Simulation summary

- H2 adsorbed on fluorinated wurtzite ZnO(10-10), with 11.9 F per nm², coverage 0.75 per nm², intact: ωB97M-V//r2SCAN+rVV10 (remark: not checked against measurements; the surface is metastable, as it has a lower form) adsorption energy (negative if bound) -0.10 eV
- Si2H6 adsorbed on Ru/Si-terminated CsCl-type RuSi(110) precovered with 3.1 PF3 per nm², periodic surface cell of 0.97 square nanometres: optB88-vdW//rev-vdW-DF2 (remark: the same calculation in rev-vdW-DF2 missed its lab check on clean surfaces; an adsorbate has partly split; it may split as it lands) adsorption energy (negative if bound) -1.98 eV, change in adsorption energy from the clean surface (positive if weaker) 0.57 eV
- H2O2-adsorbed slab of hydroxylated β-Ga2O3(010) with 5.8 terminal OH and 5.8 bridging OH per nm², not dissociated, surface concentration 0.73E14 cm-2: RPBE-D3//r2SCAN+rVV10 (remark: not checked against measurements) adsorption energy (negative if bound) -0.89 eV
- Rh(hfac)(CO)2 adsorbed on Rh(211) precovered with 5.6 O per nm², 1.78 nm² cell, hfac: hexafluoroacetylacetonate: optB88-vdW//rev-vdW-DF2 (remark: the same calculation in rev-vdW-DF2 missed its lab check on clean surfaces) adsorption energy (negative if bound) -2.19 eV
- TaCl5 adsorbed on fluorinated monoclinic ZrO2(-111), with 18.0 F per nm², coverage 0.75 per nm², intact: rev-vdW-DF2//r2SCAN+rVV10 (remark: not checked against measurements; the surface is metastable, as it has a lower form; a bond of the surface opens) adsorption energy (negative if bound) -0.68 eV
- AlF on the Al-terminated (10-11) surface of Ni2Al3: RPBE//rev-vdW-DF2 (remark: the same calculation in rev-vdW-DF2 missed its lab check) adsorption energy (negative if bound) -1.98 eV, formation energy (against Al(s), HF(g) and H2(g)) -1.92 eV
- hexafluorobutadiene adsorbed on 4H-SiC(0001), with one H on each top Si atom, not dissociated, surface concentration 1.02E14 cm-2: RPBE-D3//r2SCAN+rVV10 (remark: not checked against measurements) adsorption energy (negative if bound) -0.24 eV
- BCl3 on α-cristobalite SiO2 (101) with 4.9 Si-H groups per square nanometre, not dissociated, surface concentration 0.61E14 cm-2: rev-vdW-DF2//r2SCAN+rVV10 (remark: not checked against measurements) adsorption energy (negative if bound) -0.28 eV
- NH3 on Ru(0001) with 3.1 Me-amd nm⁻² preadsorbed, 1.59 nm² cell, Me-amd: N,N'-dimethylacetamidinate: RPBE//rev-vdW-DF2 (remark: the same calculation in rev-vdW-DF2 missed its lab check on clean surfaces) adsorption energy (negative if bound) 0.43 eV
- ClF3/hydroxylated bixbyite In2O3(111), bridging OH density 3.4 nm⁻², not dissociated, surface concentration 0.56E14 cm-2: r2SCAN+rVV10 (remark: not checked against measurements; partly dissociated, with a bond stretched by over 18%; at best metastable, as a reacted form is lower in r2SCAN+rVV10) adsorption energy (negative if bound) -1.88 eV
- PH3 on a GaN(10-10) slab terminated by one OH per top Ga atom and one H per top N atom, not dissociated, surface concentration 1.01E14 cm-2: ωB97M-V//r2SCAN+rVV10 (remark: not checked against measurements) adsorption energy (negative if bound) -0.37 eV
- Cu(iPr-amd) adsorbed on Al-terminated θ-CuAl2(001) precovered with 5.5 C2H5 per nm², 1.83 nm² cell, iPr-amd: N,N'-diisopropylacetamidinate: RPBE//rev-vdW-DF2 (remark: the same calculation in rev-vdW-DF2 missed its lab check on clean surfaces; the surface itself rearranges; the layer rearranges into a higher form than its reference, and a lower one may exist; an adsorbed state may be short-lived) adsorption energy (negative if bound) 0.93 eV, change in adsorption energy from the clean surface (positive if weaker) 3.80 eV
- atomic Cl adsorbed on Ni-terminated δ-Ni2Si(100) (axes b < a < c) precovered with 9.6 O per nm², 1.05 nm² cell: RPBE//rev-vdW-DF2 (remark: the same calculation in rev-vdW-DF2 missed its lab check on clean surfaces; the surface itself rearranges; the layer rearranges into a lower form than its reference; may include a further rebuilding of the surface) adsorption energy (negative if bound) -2.69 eV, change in adsorption energy from the clean surface (positive if weaker) 0.39 eV
- Ti(N(CH3)2)4 adsorbed on Si-terminated C54-TiSi2(111) precovered with 3.9 N(CH3)2 per nm², 1.82 nm² cell: r2SCAN+rVV10//rev-vdW-DF2 (remark: the same calculation in rev-vdW-DF2 missed its lab check on clean surfaces; the search may have missed a lower arrangement of the layer) adsorption energy (negative if bound) -0.64 eV
- MoO2I2 on the (110) surface of molybdenum precovered with 14.3 zinc atoms per nm², periodic surface cell of 1.12 square nanometres: RPBE//rev-vdW-DF2 (remark: the same calculation in rev-vdW-DF2 missed its lab check on clean surfaces; an adsorbed state may be short-lived; it may split as it lands) adsorption energy (negative if bound) 0.08 eV, change in adsorption energy from the clean surface (positive if weaker) 4.09 eV
- cyclo[CH2CH2CH2CH2CH2CH2] adsorbed on Pt(111): optB88-vdW//rev-vdW-DF2 (remark: the same calculation in rev-vdW-DF2 missed its lab check) adsorption energy (negative if bound) -0.86 eV, formation energy (against CH4(g) and H2(g)) 2.97 eV